Calculated properties

HISS gives Mg on Ga's site with added H near the interface of Si3N4 on the polar faces of Al0.25Ga0.75N (3.1 Å into the Al0.25Ga0.75N from interface 1, the metal face, (0001), of Al0.25Ga0.75N against Si3N4) (remark: one site in one model; shallow levels aren't counted; its depth differs with its charge) a charge state with the lowest formation energy at every Fermi level in the Al0.25Ga0.75N gap of 0.00 e.